DFT results

r²SCAN predicts that B substituting for Si at the coincidence interface of B20 CoSi(001) with Ta-terminated WC-type TaN(0001) (Γ = 1/1.54 atoms/nm², 8:21 interface supercell, twisted by 0°, TaN lattice strained -0.5% and -1.5%) (remark: not checked against measurements; an idealized interface, with no sites tried inside the TaN; the host has moments that may be an artifact; the interface was relaxed in a higher electronic state; the conductor would break within itself first) has a bulk-to-surface segregation energy (substitutional in CoSi to the TaN fracture face, negative when the surface is preferred) of 0.60 eV. r²SCAN predicts that Al substituting for Si at the coincidence interface of B20 CoSi(001) with O-terminated α-quartz SiO2(0001) (one solute atom per 1.54 nm², matched at 8:7 surface cells, rotated by 0°, SiO2 strained by 2.9% and 1.8%) (remark: not checked against measurements; an idealized interface, with no sites tried inside the SiO2; the partner has distorted; the host has moments that may be an artifact; the interface was relaxed in a higher electronic state; the conductor would break within itself first; the fracture surfaces are metastable; the bare oxygen-rich face may have a lower form) has a surface segregation energy of a substitutional solute from bulk CoSi onto the CoSi fracture surface (< 0 when bound) of -0.46 eV. r2SCAN+rVV10 predicts that S substituting for Si at the coincidence interface of B20 CoSi(001) with two sheets of graphene (one solute atom per 0.77 nm², matched at 4:15 surface cells, rotated by 15°, graphene strained by 0.8% and -3%) (remark: not checked against measurements; an idealized interface, with no sites tried inside the graphene; may not be fully relaxed; the host has moments that may be an artifact; the interface was relaxed in a higher electronic state) has a surface segregation energy of a substitutional solute from bulk CoSi onto the CoSi fracture surface (< 0 when bound) of -2.43 eV. r²SCAN gives Co substituting for Si at the coincidence interface of B20 CoSi(001) with TiN(001) (interface area per antisite atom 0.77 nm², commensurate at 4:9 surface cells, 0° twist, TiN strains -2.4% / -2.4%) (remark: not checked against measurements; an idealized interface, with no sites tried inside the TiN; the host has moments that may be an artifact; the interface was relaxed in a higher electronic state; may not be fully relaxed) a surface segregation energy of an antisite defect in bulk CoSi to the CoSi fracture surface, negative if bound of -0.28 eV. r²SCAN gives Co substituting for Si at the coincidence interface of B20 CoSi(001) with Ru(0001) (one antisite atom per 0.96 nm², matched at 5:15 surface cells, rotated by 11.6°, Ru strained by 2.5% and -1.4%) (remark: not checked against measurements; an idealized interface, with no sites tried inside the Ru; the host has moments that may be an artifact; the interface was relaxed in a higher electronic state; the conductor would break within itself first) a free-surface segregation energy from a substitutional site in bulk CoSi (negative if bound) (antisite atom on the Ru fracture surface) of 1.20 eV.